DFT results

1. monoclinic TlCrSnS₄ (space group Pm, no. 6): r2SCAN+rVV10 enthalpy of formation -0.73 eV/atom
2. (100)-oriented tetragonal Ti₆C₂N surface (space group P4₂/mnm, no. 136): r2SCAN specific surface energy 2.87 J m-2
3. orthorhombic CsErCdTe₃ (space group Cmcm, no. 63): HSE06 (remark: 4f levels left out) computed Eg^dir 2.26 eV
4. orthorhombic CuAlSeS (space group I2₁2₁2₁, no. 24): r2SCAN+rVV10 enthalpy of formation -0.84 eV/atom
5. tetragonal ScIr₂B₂ (space group I4/mmm, no. 139): r2SCAN enthalpy of formation -0.77 eV/atom
6. orthorhombic AgCu₂PS₄ (space group Pmn2₁, no. 31): r2SCAN+rVV10 atomic volume 18.2 A^3/atom
7. dreyerite (BiVO₄): r2SCAN ρ_calc 6.26 g cm⁻³, ΔE vs. competing phases -61 meV/atom, cohesive energy Ec 5.17 eV/atom [lab value: density 6.25 g/cm³ (dreyerite, X-ray)]
8. monoclinic AgBTeS (space group Cc, no. 9): HSE06 κph at 300 K along the most thermally conductive direction, from the BTE at the HSE06 level 1.26 W/m·K
9. monoclinic ZnBe₂Te₃ (space group Cc, no. 9): HSEsol atomic volume 23.7 A^3/atom
10. GeVO(PO4) (space group P-1): r2SCAN+U ρ_calc 3.90 g cm⁻³, ΔE vs. competing phases 45 meV/atom
11. monoclinic Pd₅Te₆ (space group C2/m, no. 12): r2SCAN intermediate-to-maximum principal plasma frequency ratio 0.97, solar absorptance of a flat surface 24 %, daylight transmittance at a film thickness of 10 nm 40 %, plasmonic quality factor −ε1/ε2 at 800 nm 1.37, reflectivity R(λ = 800 nm) 81 %, polarization-dependent reflectance difference (800 nm) 9 points
12. BaSiN2 (space group Cmce): r2SCAN+rVV10 total magnetic moment per atom 0.00 μB/atom
13. cubic Sc₂RuIn (space group Fm3̄m, no. 225): r2SCAN enthalpy of formation -0.51 eV/atom
14. double perovskite La₂ZnTiO₆: r2SCAN largest principal value of the r2SCAN BTE lattice thermal conductivity tensor at 300 K 3.59 W/m·K
15. (101̄1)-oriented hexagonal Ho₃N₂Se surface (space group P6₃/mmc, no. 194): r2SCAN specific surface energy 1.39 J m-2
16. Ag2CdSiTe3S (space group Cm): r2SCAN ρ_calc 5.53 g cm⁻³, ΔE vs. competing phases 60 meV/atom, cohesive energy Ec 2.94 eV/atom